Calculated properties

With r²SCAN+rVV10, we obtain for the ligand transfer F* + GeCl4 → Cl* + GeFCl3, which hands Cl to a top Zr atom (originally bonded to 6 F) on β-ZrF4(100) (1.54 nm² cell) a length of the newly formed Cl-Zr bond in the product of 2.32 angstrom.